First-principles data

bare TiN(100) slab, reaction benzaldehyde → C7H6O* (in which its C bonds to the surface's N), 1.16 nm² cell; r²SCAN+rVV10; transition-state Bader charge of the reacting Ti atom 1.96 e; transition-state Bader charge of the reacting N atom -1.58 e; transition-state Bader charge of the reacting O atom -1.24 e; transition-state Bader charge of the reacting C atom 0.89 e
hydroxylated anatase TiO2(001) with 4.7 terminal OH/nm², reaction OH* + EtSH → SEt* + H2O (surface group's replacement), 1.28 nm² cell; r²SCAN+rVV10; transition-state Bader charge of the reacting Ti atom 2.26 e; transition-state Bader charge of the reacting O atom -1.22 e; transition-state Bader charge of the reacting S atom -0.41 e; transition-state Bader charge of the reacting H atom 0.41 e